Simulation summary

the reaction ClF$_5$(g) → ClF$_4$(g) + F(g) was studied in CCSD(T)//ωB97X-D3(BJ) (remark: not checked against measurements), where its bond dissociation energy (BDE) at 0 K equals 1.76 eV.